DFT results

C15 Be$_2$Ta by r2SCAN-L → net spin moment 0.00 μB/atom
GaHf$_4$N$_2$ [Cmcm] by r²SCAN → mass density 12.89 g/cm3, energy relative to the most stable decomposition products 51 meV per atom, atomization energy per atom 6.71 eV atom⁻¹, density of states at the Fermi energy 0.31 per eV per atom